Computed values

1. initially bare amorphous HfO2, then modified (added HCl: 5.0 per nm²), recoil ejection of HfCl3 from the surface, kick along the outward normal to the group HfCl3 as a whole with ligands that it shared with its neighbours, which has 3 Hf-O and 2 Cl-Hf bonds to the surface and whose Hf lies 2.27 Å below the highest atom, 1.19 nm² cell at 0 K: r2SCAN (remark: a learned potential made the glass) mean length of its Hf-O bonds to the surface before the kick 2.08 Å, mean length of its Cl-Hf bonds to the surface before the kick 2.64 Å, mean d_Hf-Cl within the group before the kick 2.54 Å, Σq_Bader of the group before the kick 0.54 e, pre-kick Bader charge of the kicked Hf 2.53 e, mean Bader charge ⟨q_Hf⟩ of its bonding partners before the recoil 2.60 e